DFT results

[GGA-PBEsol] SiGe3O8 (P2/m): volume = 9 Å3/atom
[r²SCAN+SOC] YHfN (P-6m2, hexagonal): volume = 18 Å3/atom